Computed values

monoclinic ZrO₂(-111) hydroxylated to 4.5 bridged OH groups/nm², O atom (in C2H7NOZr; bonded to H and Zr) of the adsorbed product of the step (O)2Zr(NMe2)2* + H2O → (O)2Zr(NMe2)(OH)* + HNMe2 (earlier: Zr(NMe2)4 binds at O-H and loses NMe2 as HNMe2, then the grafted group loses NMe2 as HNMe2 to another O-H), adsorption density 0.75 nm⁻² | r2SCAN+rVV10 (remark: the product may have lower forms) | O–H bond length: 0.96 Å | O–Zr bond length: 1.96 Å | Δz above the uppermost heavy atom of the adsorbate-free surface: 2.8 Å
amorphous Al₂O₃ surface with OH at an areal density of 7.2 nm⁻², surface O atom (bonded to H, and to Si of the adsorbate; donating an H bond to O; 1.1 Å below the adsorbate-free surface's top heavy atom) beside reacted SiHCl3 (split into Cl2H2OSi (with OH from the slab, with no bond to the surface) and Cl (on Al)), adsorption density 0.90 nm⁻² | r2SCAN+rVV10 (remark: one small patch, and a learned potential made the glass; the surface is metastable, as it has a lower form; other products may be lower) | O–H bond length: 0.98 Å | d(O–Si_ads): 1.63 Å | d(H···O) of the donated H-bond: 1.85 Å
dehydrated a-SiO₂ (strained, exposed Si sites, 1.4 free OH nm⁻²), surface O atom (bonded to H and Si, and to Hf of the adsorbate; 0.2 Å below the adsorbate-free surface's top heavy atom) beside intact adsorbed HfF4, adsorption density 0.69 nm⁻² | r2SCAN+rVV10 (remark: one small patch, and a learned potential made the glass; the surface is metastable, as it has a lower form; partly dissociated, with a bond stretched by over 18%; at best metastable, as a reacted form is lower) | O–H bond length: 0.96 Å | O–Si bond length: 1.68 Å | d(O–Hf_ads): 2.40 Å
hydroxylated monoclinic HfO2(-111), with 2.3 terminal OH and 2.3 bridging OH per nm², surface O atom (bonded to H and Hf, and to Ru of the adsorbate; accepting an H bond from O; 0.1 Å above the adsorbate-free surface's top heavy atom) beside the adsorbed product of the step Ru(chd)(CO)3 → Ru(chd)(CO)2* + CO (chd = 1,3-cyclohexadiene), coverage 0.76 per nm² | r2SCAN+rVV10 (remark: the product may have lower forms) | O–H bond length: 0.96 Å | O–Hf bond length: 2.09 Å | d(O–Ru_ads): 2.23 Å | d(H···A) of the H-bond accepted from O: 2.29 Å
(OH + H)/Si(100)-(2×1) (one pair per dimer, all OH on one side of the row), surface O atom (bonded to H and Si, and to Al of the adsorbate; donating an H bond to O; level with the adsorbate-free surface's top heavy atom) beside intact adsorbed AlMe2Cl, adsorption density 0.85 nm⁻² | r2SCAN+rVV10 | O–H bond length: 0.98 Å | O–Si bond length: 1.74 Å | d(O–Al_ads): 1.91 Å | d(H···O) of the donated H-bond: 1.89 Å
bare (0001)-oriented ruthenium surface, O atom (in CHO2; bonded to H and C) of reacted HCOOH (split into CHO2 (on Ru) and H (on Ru)), adsorption density 0.99 nm⁻² | r2SCAN+rVV10 (remark: other products may be lower) | O–H bond length: 0.97 Å | O–C bond length: 1.33 Å | Δz above the uppermost heavy atom of the adsorbate-free surface: 3.0 Å
amorphous InGaZnO₄ surface with OH at an areal density of 6.9 nm⁻², surface O atom (bonded to H and Ga, and to Ga of the adsorbate; 0.3 Å below the adsorbate-free surface's top heavy atom) beside the adsorbed product of the step O-H* + O-GaMe2* → (O)2GaMe* + CH4 (earlier: GaMe3 binds at O-H and loses Me as CH4), adsorption density 0.86 nm⁻² | r2SCAN+rVV10 (remark: one small patch, and a learned potential made the glass; the surface is metastable, as it has a lower form; the product may have lower forms) | O–H bond length: 0.96 Å | O–Ga bond length: 1.88 Å | d(O–Ga_ads): 2.06 Å
bare, unpassivated NiSi(010) (space group No. 62, Pnma setting, b shortest), O atom (in OH; bonded to H, and to Si of the surface) of reacted acetic acid (split into C2H3O (on Ni and Si) and OH (on Si)), adsorption density 0.89 nm⁻² | r2SCAN+rVV10 (remark: the thin slab distorts; the surface is metastable, as it has a lower form; other products may be lower) | O–H bond length: 0.96 Å | bond length between adsorbate O and surface Si: 1.65 Å | Δz above the uppermost heavy atom of the adsorbate-free surface: 1.7 Å